* ZrMn2BC (space group Cmcm): r2SCAN + spin-orbit coupling magnetocrystalline anisotropy energy per unit volume 0.68 MJ/m³, magnetocrystalline anisotropy (MCA) 0.12 meV per magnetic atom
* FeRuIrGe (space group F-43m): DFT-r2SCAN compression modulus 244 GPa
* W2MoSe4S2 (space group P3m1), holes: HSE06 + spin-orbit coupling maximum PF/τ at 300 K 2.7 ×10¹⁰ W/(m K² s), maximum PF/τ at 600 K 7.8 ×10¹⁰ W/(m K² s), maximum PF/τ at 900 K 17 ×10¹⁰ W/(m K² s)
* SrAg2TiS4 (space group I222): DFT-r2SCAN one-dimensional rms displacement of Ag atoms at 298 K 0.176 angstrom, one-dimensional rms displacement of Sr atoms at 298 K 0.140 angstrom, one-dimensional rms displacement of Ti atoms at 298 K 0.112 angstrom, one-dimensional rms displacement of S atoms at 298 K 0.133 angstrom
* MgCdSn2As4 (space group I-4), Cd vacancy: DFT-HSE06 (remark: further charges may be stable) (2+/+) thermodynamic transition level above the valence band edge 0.27 eV, (2+/+) thermodynamic transition level below the conduction band edge 0.57 eV, (+/0) thermodynamic transition level above the valence band edge 0.32 eV, (+/0) thermodynamic transition level below the conduction band edge 0.52 eV, (0/2-) thermodynamic transition level above the valence band edge 0.35 eV, (0/2-) thermodynamic transition level below the conduction band edge 0.50 eV
* Ag3Sn2Ge3P6 (space group I-43m), point defect O_P: DFT-HSE06 (+/0) thermodynamic transition level above the valence band edge 0.01 eV, (+/0) thermodynamic transition level below the conduction band edge 0.49 eV, (0/-) thermodynamic transition level above the valence band edge 0.02 eV, (0/-) thermodynamic transition level below the conduction band edge 0.48 eV
* BiAlO3(11-20) [R3c] with a BaSrTi2O6(100) [I4mm] [perovskite (110)] overlayer: r2SCAN+rVV10 with HSE06 band edges (remark: this method missed its lab check) conduction band offset ΔE_c (positive if lower in BiAlO3) -0.37 eV
* ferroelectric orthorhombic hafnia, point defect Co_Hf: r2SCAN with HSE06 band edges zero-phonon transition energy for electron capture by the q = -1 defect 3.70 eV, lattice relaxation energy for electron capture by the -1 charge state 1.09 eV, mean phonon energy of the q → q − 1 electron-capture transition with q = -1 64 meV, HR factor S, lower limit (e⁻ capture, charge state -1) 17.1, classical nonradiative multiphonon (NMP) barrier for electron capture in charge state -1 1.55 eV, emission maximum assuming radiative electron capture by a center of charge -1 2.60 eV
* Pt2RhSn (space group P4/mmm): DFT-r2SCAN ħω of the lowest plasmon 19.18 eV
* L12 ZrPt3 (space group Pm-3m): DFT-r2SCAN EFG V_zz (Pt) -9.64 ×10²¹ V/m², asymmetry parameter of the electric field gradient at Pt 0.00
* SrMgIr (space group Pnma), 193Ir Mössbauer spectrum: DFT-r2SCAN Mössbauer quadrupole splitting of iridium -1.77 mm/s, EFG V_zz (Ir) -11.4 ×10²¹ V/m², asymmetry parameter of the electric field gradient at Ir 0.12
* Sr2InN (space group P21/m): r2SCAN+rVV10 EFG V_zz (In) -8.59 ×10²¹ V/m², asymmetry parameter of the electric field gradient at In 0.08, size of the In NMR quadrupolar coupling C_Q 160 MHz, highest ν_NQR(In) 26.7 MHz, asymmetry parameter of the electric field gradient at N 0.19
* ZnGeAs2(100) [I-42d] with an AlInP2(001) [P-4m2] [zincblende (100)] overlayer, fit 3: r2SCAN+rVV10 (remark: not checked against measurements) valence band offset ΔE_v (positive if lower in ZnGeAs2) -0.69 eV, conduction band offset ΔE_c (positive if lower in ZnGeAs2) 0.51 eV
* Ag2CO3 (space group P21/m), Cl on O's site, site 2e at 0.97 0.25 0.96, in equilibrium with the phases into which the crystal would decompose: r2SCAN with HSE06 band edges (remark: further charges may be stable) formation energy at the VBM for charge state +1 1.34 eV
* P-4m2 AlGaAs2(001) [zincblende (100)] on Pa-3 PtP2(100): r2SCAN+rVV10 with HSE06 band edges (remark: this method missed its lab check) valence band offset ΔE_v (positive if lower in PtP2) -0.54 eV
* iron distannide (FeSn2) (space group C2/m): r2SCAN + spin-orbit coupling orbital moment per Fe atom for M ∥ [−0.61 0 1] 0.075 μ_B, Fe orbital moment for magnetization along the b axis 0.081 μ_B
* LaAuTe2 (space group Pbcm): r2SCAN+rVV10 EFG V_zz (Au) 37.6 ×10²¹ V/m², asymmetry parameter of the electric field gradient at Au 0.36
* Ca3Rh8B6 (space group Fmmm), free carriers (electrons): r2SCAN + spin-orbit coupling (remark: The undoped crystal's own electrons and holes change the coefficient by 10 μV/K or more up to 10²¹ per cm³ at 300 K, up to 10²¹ at 600 K and up to 10²¹ at 900 K, and the second set's often at heavier doping and lower temperature too. Those values, of which some even have their sign reversed, hang on the overlap, and on giving electrons and holes the same relaxation time. r2SCAN can close a real gap) Seebeck coefficient α for a doping density of 1e+20/cm³ at 600 K 0 μV/K
* Ba2RhPt (space group R3m): r2SCAN+rVV10 EFG V_zz (Rh) -1.28 ×10²¹ V/m², EFG V_zz (Pt) 9.21 ×10²¹ V/m², asymmetry parameter of the electric field gradient at Pt 0.00
* MgPd2PtO6 (space group Cmmm): HSE06 + spin-orbit coupling intrinsic Seebeck coefficient at 300 K with DOS scattering -239 μV/K, intrinsic Seebeck coefficient at 600 K with DOS scattering 21 μV/K, intrinsic Seebeck coefficient at 900 K with DOS scattering 142 μV/K
* SnNS (space group P21/c): r2SCAN + spin-orbit coupling S_undoped(900 K) -53 μV/K
* La3MgAg4 (space group P4/mmm): DFT-r2SCAN A^U 1.6
* MgUB2O7 (space group Pbcm), at 600 K: DFT-r2SCAN lattice thermal conductivity along the a axis 2.4 W/m·K, lattice thermal conductivity along the b axis 1.9 W/m·K, lattice thermal conductivity κ_l in the c direction 1.6 W/m·K
* CoIrGa2 (space group Fm-3m), Mössbauer hyperfine parameters of 193Ir: DFT-r2SCAN Mössbauer quadrupole splitting of iridium 0.02 mm/s